| Formula | Symmetry | System | Method | Remark | Hole conductivity effective mass (directional harmonic mean) [mₑ] |
|---|---|---|---|---|---|
| CdI2-type SiS$_{2}$ | P$\bar{3}$m1 | +2.25% shear strain between [0001] and [11-20] | rMS-RPBEl | doubtful | 0.518 |
| TlRbLa2O4 | P-6m2 | - | PBEsol | doubtful | 1.788 |
| ZnSn2O5 | C2/c | - | PBEsol | doubtful | 1.893 |
| HBr phase III | Cmc21 | -2.4% biaxial strain in the (001) plane | PBEsol+D3(BJ) | - | 1.131 |